Simulation summary

1. Sn₂PtS₅Se (#8), freestanding sheet, thickness of 2 layers: DFT-PBEsol (remark: doubtful) electron affinity (EA) 4.7 eV
2. SrO₂, film, in (100) orientation,, with a thickness of about 10 Å: DFT-PBEsol electron affinity (EA) 1.5 eV
3. PbBrI(100) surface (#62), film 8.7 angstroms in thickness: DFT-HSE06 electron affinity (EA) 3.0 eV
4. Ca₂Pb(100) surface (#62), film 14.7 angstroms in thickness: DFT-PBEsol electron affinity (EA) 2.5 eV
5. arsenopyrite-type RhP2 (P21/c), (100) surface, 10.6 Å film: DFT-HSE06 electron affinity (EA) 5.3 eV
6. Ca2MgO3 (P-3m1), (11-20) surface, 9.7 Å film: r²SCAN+D3(BJ) electron affinity (EA) 1.1 eV
7. Rb₅Cl₄I(010) surface (#12), film 9.4 angstroms in thickness: DFT-r2SCAN electron affinity (EA) 1.1 eV
8. Ba₂N₂At(010) surface (#15), film 8.8 angstroms in thickness: DFT-PBEsol electron affinity (EA) 2.0 eV
9. Mg₂Pb₂Se₃Te(010) surface (#1), film 8.3 angstroms in thickness: HISS+SOC electron affinity (EA) 3.6 eV
10. K₂CdSnS₄(100) surface (#82), film 10.9 angstroms in thickness: DFT (LDA) electron affinity (EA) 3.8 eV
11. BaCaCdAs₂(010) surface (#36), film 8.8 angstroms in thickness: BLYP electron affinity (EA) 1.7 eV
12. RbMgCrBr6, (11-20) film, about 10 Å thick, with Cl for the outermost Br: DFT-r2SCAN electron affinity (EA) 5.4 eV
13. Mg₂AgGaS₄(100) surface (#121), film 11.4 angstroms in thickness: DFT-r2SCAN electron affinity (EA) 4.6 eV
14. HfPt₃Se₈, freestanding sheet: DFT-HSE06 electron affinity (EA) 4.4 eV
15. Zn₂NI(100) surface (#62), film 9.5 angstroms in thickness: DFT-HSE06 electron affinity (EA) 4.1 eV
16. RbCl₂(100) surface (#139), film 6.7 angstroms in thickness: DFT-r2SCAN electron affinity (EA) 4.0 eV
17. GaTaO4 (C2/m), (100) surface, 18.0 Å film: mTASK electron affinity (EA) 0.9 eV
18. ScNbO₄(100) surface (#12), film 12.3 angstroms in thickness: HSE12s electron affinity (EA) 4.0 eV
19. AuAsO₃(100) surface (#12), film 7.3 angstroms in thickness: DFT-r2SCAN electron affinity (EA) 5.7 eV
20. Na₄InBr₅(100) surface (#87), film 19.2 angstroms in thickness: r²SCAN+D4 electron affinity (EA) 1.8 eV
21. Ba₂HgAsBi(110) surface (#36), film 9.2 angstroms in thickness: HISS electron affinity (EA) 1.7 eV
22. In₃AlAs₂Sb₂(112̄0) surface (#156), film 6.6 angstroms in thickness: DFT-r2SCAN electron affinity (EA) 4.2 eV
23. MgCdSSe(110) surface (#123), film 13.6 angstroms in thickness: HISS (remark: doubtful: this k-mesh is coarse for a metal) electron affinity (EA) 4.4 eV
24. In4AlP2Sb3 (Imm2), (010) surface, 4.4 Å film: HISS+SOC electron affinity (EA) 3.8 eV